Simulation summary

r2SCAN meta-GGA gives hexagonal Tb2MnIr3 (No. 194) a rigidity modulus of 61 GPa and a Young's modulus E of 163 GPa.
r2SCAN meta-GGA predicts that rhombohedral LaThCo4 (No. 160) has a rigidity modulus of 27 GPa and a Young's modulus E of 73 GPa.
r2SCAN meta-GGA gives Ra4ZrO6 (R-3c) a rigidity modulus of 35 GPa and a Young's modulus E of 90 GPa.
r2SCAN+U gives Cu3VO6 (Cmc21) a rigidity modulus of 32 GPa and a Young's modulus E of 82 GPa.